Simulation summary

Task: estimate the r2SCAN meta-GGA result for monoclinic BaSr₄Ca [C2/m, no. 12].
Answer: C46 -4.4 GPa

Task: estimate the r2SCAN meta-GGA result for monoclinic BaAg₉Zn₃ [C2/m, no. 12].
Answer: absorptive part of the interband relative permittivity at 0.5 eV 103, absorptive part of the interband relative permittivity at 0.75 eV 54, absorptive part of the interband relative permittivity at 1 eV 41, absorptive part of the interband relative permittivity at 1.25 eV 33, absorptive part of the interband relative permittivity at 1.5 eV 21 and absorptive part of the interband relative permittivity at 2 eV 10

Task: estimate the r2SCAN meta-GGA result for Mo2O4(P2O7) [Pnma].
Answer: electron occupation of the 4d subshell per molybdenum atom 3.4, DOS-weighted average of E − E_VBM over occupied Mo 4d states -3.90 eV, electron occupation of the 3p subshell per phosphorus atom 1.1, DOS-weighted average of E − E_VBM over occupied P 3p states -5.50 eV, electron occupation of the 2p subshell per oxygen atom 4.8 and DOS-weighted average of E − E_VBM over occupied O 2p states -2.68 eV

Q: What does r2SCAN meta-GGA give for CaZrZn [I4/mmm]?
A: The EFG tensor eigenvalue Vzz for Ca is -0.61 ×10²¹ V/m², the quadrupole asymmetry parameter for calcium is 0.00, the Ca quadrupolar coupling magnitude is 0.598 MHz, the Ca NQR frequency ν_NQR (highest line) is 0.128 MHz, the EFG tensor eigenvalue Vzz for Zr is 5.43 ×10²¹ V/m² and the quadrupole asymmetry parameter for zirconium is 0.00.

Task: estimate the r2SCAN meta-GGA result for monoclinic Y₂NiPtBi₂ [Pm, no. 6].
Answer: mean atomic volume 23.8 Å3/atom

Task: estimate the r2SCAN meta-GGA result for monoclinic La₃RuSn [Pm, no. 6].
Answer: (ρλ)_max (worst transport axis) 52.7 ×10⁻¹⁶ Ω m² and spin polarization of the current 5 %

Task: estimate the r2SCAN meta-GGA result for tetragonal HfAgGe [I4/mmm, no. 139].
Answer: average net Bader charge per Hf atom 1.54 e, average net Bader charge per Ag atom -0.25 e and average net Bader charge per Ge atom -1.28 e

Q: What does r2SCAN meta-GGA give for orthorhombic ZrFeZn₂ [Cmcm, no. 63]?
A: The largest magnetic moment from the spin density integrated over an atomic sphere is 2.68 μ_B.